{"formula": "aqueous conversion of [VOCl(H2O)4]⁺ (distorted octahedral, doublet) to [VOCl(H2O)3]⁺ (square pyramidal, doublet)", "case": "balancing H2O in the liquid state", "xc": "ωB97M-V/SMD//B3LYP-D4 with no outer waters", "remark": "not checked against measurements", "Gibbs energy change under standard-state conditions at 25 °C [kJ mol⁻¹]": 13.1}
{"formula": "aqueous conversion of [Ge(HO2)2(OH)2(H2O)] (trigonal bipyramidal, singlet, ligand bound by 2 O, protonated at O ×2) to [Ge(HO2)2(OH)2] (tetrahedral, singlet, ligand bound by 2 O, protonated at O ×2)", "case": "balanced by liquid water; ligand, in any protonation state: peroxide", "xc": "PBE0-D3(BJ)/SMD//B3LYP-D4 with no outer waters", "remark": "not checked against measurements", "Gibbs energy change under standard-state conditions at 25 °C [kJ mol⁻¹]": -10.7}
{"formula": "aqueous conversion of [Ge(C6H4O2)(OH)2(H2O)] (trigonal bipyramidal, singlet, ligand bound by 2 phenolic O) to [Ge(C6H5O2)(OH)3] (tetrahedral, singlet, ligand bound by 1 phenolic O, protonated at phenolic O)", "case": "balanced by liquid water; ligand, in any protonation state: catecholate", "xc": "PBE0-D3(BJ)/SMD//B3LYP-D4 with no outer waters", "remark": "not checked against measurements", "Gibbs energy change under standard-state conditions at 25 °C [kJ mol⁻¹]": 7.1}
{"formula": "aqueous conversion of [TiO(SO4)(H2O)4] (distorted octahedral, singlet, ligand bound by 1 sulfuryl O) to [Ti(SO4)(OH)2(H2O)3] (octahedral, singlet, ligand bound by 1 sulfuryl O)", "case": "balanced by liquid water; ligand, in any protonation state: sulfate", "xc": "PBE0-D3(BJ)/SMD//B3LYP-D4 with no outer waters", "remark": "not checked against measurements", "Gibbs energy change under standard-state conditions at 25 °C [kJ mol⁻¹]": -4.7}
{"formula": "aqueous conversion of [Fe(H2NSO3)(H2O)5]²⁺ (octahedral, sextet, ligand bound by 1 sulfuryl O) to [Fe(H2NSO3)(H2O)5]²⁺ (octahedral, sextet, ligand bound by 1 amide N)", "case": "ligand, in any protonation state: sulfamate", "xc": "LC-ωPBE-D3(BJ)/SMD//B3LYP-D4 with no outer waters", "remark": "not checked against measurements", "Gibbs energy change under standard-state conditions at 25 °C [kJ mol⁻¹]": 18.1}
{"formula": "the aqueous conversion of [Cu(C2O4)2]³⁻ (distorted T-shaped, singlet, ligand bound by 3 carboxyl O) to [Cu(C2O4)2]³⁻ (tetrahedral, singlet, ligand bound by 4 carboxyl O)", "case": "ligand, in any protonation state: oxalate", "xc": "ωB97M-V/SMD//B3LYP-D4 with no outer waters", "remark": "not checked against measurements", "Gibbs energy change under standard-state conditions at 25 °C [kJ mol⁻¹]": -2.6}
{"formula": "aqueous conversion of [Fe(C2H6O2)(H2O)4]³⁺ (octahedral, sextet, ligand bound by 2 alcohol OH, protonated at coordinated alcohol O ×2) to [Fe(C2H6O2)(H2O)6]³⁺ (pentagonal bipyramidal, sextet, ligand bound by 1 alcohol OH, protonated at alcohol O and coordinated alcohol O)", "case": "balanced by liquid water; ligand, in any protonation state: ethylene glycol", "xc": "r²SCAN-D4/SMD//B3LYP-D4 with no outer waters", "remark": "not checked against measurements", "Gibbs energy change under standard-state conditions at 25 °C [kJ mol⁻¹]": 21.7}
{"formula": "the aqueous conversion of [Hf(CH4N2O)(OH)4(H2O)] (octahedral, singlet, ligand bound by 1 carbonyl O) to [Hf(CH4N2O)(OH)4(H2O)2] (pentagonal bipyramidal, singlet, ligand bound by 1 carbonyl O)", "case": "balanced by liquid water; ligand, in any protonation state: urea", "xc": "PBE0-D3(BJ)/SMD//B3LYP-D4 with no outer waters", "remark": "not checked against measurements", "Gibbs energy change under standard-state conditions at 25 °C [kJ mol⁻¹]": 42.0}
{"formula": "aqueous conversion of [Al(HO2)3(H2O)3] (octahedral, singlet, ligand bound by 3 O, protonated at O ×3) to [Al(HO2)2(H2O2)(OH)(H2O)2] (octahedral, singlet, ligand bound by 2 O and 1 OH, protonated at O ×3 and coordinated O)", "case": "balanced by liquid water; ligand, in any protonation state: peroxide", "xc": "PBE0-D3(BJ)/SMD//B3LYP-D4 with no outer waters", "remark": "not checked against measurements", "Gibbs energy change under standard-state conditions at 25 °C [kJ mol⁻¹]": -0.8}
{"formula": "aqueous conversion of [Ni(C3H5NO2S)(H2O)3] (octahedral, triplet, ligand bound by 1 amine N, 1 carboxyl O and 1 thiol S) to [Ni(C3H5NO2S)(H2O)4] (octahedral, triplet, ligand bound by 1 amine N and 1 thiol S)", "case": "balanced by liquid water; ligand, in any protonation state: L-cysteinate", "xc": "r²SCAN-D4/SMD//B3LYP-D4 with no outer waters", "remark": "not checked against measurements", "Gibbs energy change under standard-state conditions at 25 °C [kJ mol⁻¹]": 14.1}
{"formula": "aqueous conversion of [In(C2F3O2)(H2O)5]²⁺ (octahedral, singlet, ligand bound by 1 carboxyl O) to [In(C2F3O2)(H2O)6]²⁺ (pentagonal bipyramidal, singlet, ligand bound by 1 carboxyl O)", "case": "balanced by liquid water; ligand, in any protonation state: trifluoroacetate", "xc": "r²SCAN-D4/SMD//B3LYP-D4 with no outer waters", "remark": "not checked against measurements", "Gibbs energy change under standard-state conditions at 25 °C [kJ mol⁻¹]": 13.7}
{"formula": "aqueous conversion of [Cd(HO2)3(H2O)2]⁻ (distorted trigonal bipyramidal, singlet, ligand bound by 3 O, protonated at O ×3) to [Cd(HO2)3(H2O)]⁻ (tetrahedral, singlet, ligand bound by 3 O, protonated at O ×3)", "case": "balanced by liquid water; ligand, in any protonation state: peroxide", "xc": "ωB97M-V/SMD//B3LYP-D4 with no outer waters", "remark": "not checked against measurements", "Gibbs energy change under standard-state conditions at 25 °C [kJ mol⁻¹]": 1.1}